{"compound": "α-cristobalite SiO2(101) with 4.9 single silanols per nm²", "system": "reaction O-H* + WCl6 → O-WCl5* + HCl (first ligand exchange), 1.63 nm² cell", "method": "rev-vdW-DF2//r2SCAN+rVV10", "remark": "not checked against measurements", "ΔE_ads of the pre-reaction complex (negative when bound) [eV]": -0.47, "reaction energy from separated reactants to separated products [eV]": -0.53, "ΔE (separated reactants → adsorbed products, before desorption) [eV]": -0.72, "desorption energy of the gas-phase product [eV]": 0.20}